Cohesive energy: calculated and measured

GaF3 (R-3c)
- expt.: 4.35 eV per atom (heats of formation)
- calculated, diffusion Monte Carlo, on the r²SCAN structure: 4.48 eV/atom
- calculated, AFQMC on cohesion (with the RPA's size correction): 4.25 eV/atom
- calculated, AFQMC, on the r²SCAN structure: 4.26 eV/atom
- calculated, r²SCAN+rVV10: 4.37 eV/atom
- calculated, PBE: 4.11 eV/atom
- calculated, r²SCAN: 4.27 eV/atom
- calculated, the RPA on formation and cohesion (on r²SCAN's orbitals): 4.04 eV/atom
- calculated, diffusion Monte Carlo on cohesion (with LDA's fixed nodes): 4.48 eV/atom

chalcopyrite CuGaTe2 (I-42d)
- expt.: 3.239 eV per atom (heat of atomization)
- calculated, the RPA on formation and cohesion (on PBEsol's orbitals): 2.91 eV/atom
- calculated, r²SCAN+rVV10: 3.36 eV/atom
- calculated, the RPA on formation and cohesion (on r²SCAN's orbitals): 2.99 eV/atom
- calculated, r²SCAN: 3.16 eV/atom
- calculated, AFQMC on cohesion (with the RPA's size correction): 3.206 eV/atom
- calculated, PBE: 3.03 eV/atom

cubic As4O6
- expt.: 4.1007 eV per atom (arsenolite, 0 K)
- calculated, diffusion Monte Carlo on cohesion (with LDA's fixed nodes): 4.09 eV/atom
- calculated, r²SCAN: 4.11 eV/atom
- calculated, r²SCAN+rVV10: 4.23 eV/atom

chalcopyrite CuGaSe2
- expt.: 3.456 eV per atom (mass spectrometry)
- calculated, AFQMC on cohesion (with the RPA's size correction): 3.58 eV/atom
- calculated, the RPA on formation and cohesion (on r²SCAN's orbitals): 3.29 eV/atom
- calculated, r²SCAN+rVV10: 3.7 eV/atom
- calculated, PBE: 3.33 eV/atom
- calculated, r²SCAN: 3.52 eV/atom

molysite (FeCl3)
- expt.: 3.05 eV per atom (heats of formation)
- expt.: 277 kcal/mol, or 3 eV per atom (298 K)
- expt.: 1180.8 kJ/mol, or 3.0595 eV per atom (298 K)
- calculated, r²SCAN: 3.23 eV/atom
- calculated, r²SCAN+rVV10: 3.37 eV/atom

rhombohedral Ni3S2
- expt.: 4.3 eV per atom
- calculated, r²SCAN+rVV10: 4.62 eV/atom
- calculated, r²SCAN: 4.41 eV/atom
- calculated, PBE: 4.45 eV/atom
- calculated, RPA, on the r²SCAN structure: 3.99 eV/atom

body-centered tetragonal In
- expt.: 2.49 eV per atom (heat of sublimation)
- expt.: 244 kJ/mol, or 2.53 eV per atom (heat of atomization at 298 K)
- expt.: 243.3 kJ/mol, or 2.522 eV per atom (sublimation enthalpy at 298 K)
- calculated, PBE: 2.31 eV/atom
- calculated, r²SCAN: 2.4 eV/atom
- calculated, r²SCAN+rVV10: 2.65 eV/atom

wurtzite AlN (P63mc)
- expt.: 5.76 eV per atom (heats of formation)
- expt.: 267 kcal/mol, or 5.79 eV per atom (four-coordinate structure)
- expt.: 1113 kJ/mol, or 5.768 eV per atom (heats of formation)
- expt.: 5.81 eV per atom (wurtzite)
- calculated, AFQMC: 5.853 eV/atom
- calculated, AFQMC on cohesion (with the RPA's size correction): 5.84 eV/atom
- calculated, PBE: 5.73 eV/atom
- calculated, diffusion Monte Carlo on cohesion (with LDA's fixed nodes): 5.81 eV/atom
- calculated, the RPA on formation and cohesion (on PBE's orbitals): 5.61 eV/atom
- calculated, r²SCAN: 5.82 eV/atom
- calculated, the RPA on formation and cohesion (on PBEsol's orbitals): 5.56 eV/atom
- calculated, r²SCAN+rVV10: 5.95 eV/atom

rhombohedral Bi2Te3 (R-3m)
- expt.: 2.34 eV per atom (heats of formation)
- calculated, r²SCAN+rVV10: 2.79 eV/atom
- calculated, diffusion Monte Carlo, on the r²SCAN+rVV10 structure: 2.67 eV/atom
- calculated, r²SCAN: 2.55 eV/atom
- calculated, AFQMC, on the r²SCAN+rVV10 structure: 2.76 eV/atom
- calculated, the RPA on formation and cohesion (on r²SCAN's orbitals): 2.59 eV/atom
- calculated, RPA, on the r²SCAN+rVV10 structure: 2.59 eV/atom

hexagonal LaCl3 (P63/m)
- expt.: 4.84 eV per atom (heats of formation)
- calculated, r²SCAN+rVV10: 4.91 eV/atom
- calculated, r²SCAN: 4.75 eV/atom

rock-salt LiCl (Fm-3m)
- expt.: 3.58 eV per atom (NaCl type)
- expt.: 3.42 eV per atom (NaCl structure)
- expt.: 165.2 kcal/mol, or 3.582 eV per atom
- calculated, r²SCAN+rVV10: 3.59 eV/atom
- calculated, RPA, on the r²SCAN structure: 3.39 eV/atom
- calculated, the RPA on formation and cohesion (on r²SCAN's orbitals): 3.39 eV/atom
- calculated, diffusion Monte Carlo, on the r²SCAN structure: 3.58 eV/atom
- calculated, PBE: 3.37 eV/atom
- calculated, AFQMC, on the r²SCAN structure: 3.63 eV/atom
- calculated, r²SCAN: 3.51 eV/atom

BN (P63/mmc)
- expt.: 6.6 eV per atom (hexagonal)
- calculated, r²SCAN: 6.87 eV/atom
- calculated, AFQMC on cohesion (with the RPA's size correction): 6.78 eV/atom
- calculated, r²SCAN+rVV10: 6.94 eV/atom
- calculated, the RPA on formation and cohesion (on PBEsol's orbitals): 6.42 eV/atom
- calculated, diffusion Monte Carlo on cohesion (with LDA's fixed nodes): 6.82 eV/atom
- calculated, the RPA on formation and cohesion (on r²SCAN's orbitals): 6.48 eV/atom